Simulation summary

## CuInS2 (space group P3m1, No. 156)
r²SCAN results
shear modulus G: 19 GPa
E-modulus: 53 GPa

## CaVO(AsO4) (space group P2_1, No. 4)
r²SCAN results
shear modulus G: 54 GPa
E-modulus: 133 GPa

## Re8OsPt (space group P-3m1, No. 164)
r²SCAN results
shear modulus G: 216 GPa
E-modulus: 544 GPa

## α-Li2IrO3
r²SCAN+rVV10 results
shear modulus G: 70 GPa
E-modulus: 180 GPa

## PtGeTe (space group Pca21)
r²SCAN+rVV10 results
shear modulus G: 74 GPa
E-modulus: 186 GPa

## MnO2 (space group Pbcn, No. 60)
r²SCAN+U results
shear modulus G: 145 GPa
E-modulus: 359 GPa

## Na4AgAu (space group I422, No. 97)
r²SCAN results
shear modulus G: 10 GPa
E-modulus: 27 GPa

## ScHf4NbTc2O (space group P4/mmm)
r²SCAN results
shear modulus G: 71 GPa
E-modulus: 185 GPa

## Cu3VSeS3 (space group Pmn21)
r²SCAN+rVV10 results
shear modulus G: 24 GPa
E-modulus: 65 GPa

## Dy2Ge2O7 pyrochlore
r²SCAN results
shear modulus G: 126 GPa
E-modulus: 318 GPa

## MgIn3SnP5 (space group P1)
r²SCAN+rVV10 results
shear modulus G: 32 GPa
E-modulus: 82 GPa

## K3In13As10 (space group R3m, No. 160)
r²SCAN+rVV10 results
shear modulus G: 21 GPa
E-modulus: 54 GPa

## Bi4In8Ga4O21 (space group Cm, No. 8)
PBEsol results
shear modulus G: 45 GPa
E-modulus: 121 GPa

## RbBaYSe3 (space group C2/m)
r²SCAN results
shear modulus G: 24 GPa
E-modulus: 59 GPa

## LaInBi2 (space group P2_1/m, No. 11)
r²SCAN results
shear modulus G: 28 GPa
E-modulus: 72 GPa

## Ti9Ge7 (space group P312, No. 149)
PBEsol results
shear modulus G: 30 GPa
E-modulus: 84 GPa

## Ti4O7 (space group P1, No. 1)
r²SCAN+U results
shear modulus G: 83 GPa
E-modulus: 218 GPa

## FeAlN2 (space group P-4m2, No. 115)
r²SCAN results
shear modulus G: 95 GPa
E-modulus: 245 GPa

## InSi2P (space group Pca2_1, No. 29)
r²SCAN+rVV10 results
shear modulus G: 48 GPa
E-modulus: 120 GPa

## B2P2H7F3 (space group P1, No. 1)
r²SCAN+rVV10 results
shear modulus G: 5 GPa
E-modulus: 12 GPa

## ordered HgAs0.75P1.25 (space group P1, No. 1)
r²SCAN+rVV10 results
shear modulus G: 27 GPa
E-modulus: 70 GPa

## KTl3Mn2Sn2Te8 (space group P222, No. 16)
r²SCAN+rVV10 results
shear modulus G: 15 GPa
E-modulus: 37 GPa

## SbSe (space group P-3m1, No. 164)
r²SCAN+D4 results
shear modulus G: 20 GPa
E-modulus: 49 GPa

## TmCuZnS3 (space group P-1, No. 2)
r²SCAN+rVV10 results
shear modulus G: 30 GPa
E-modulus: 77 GPa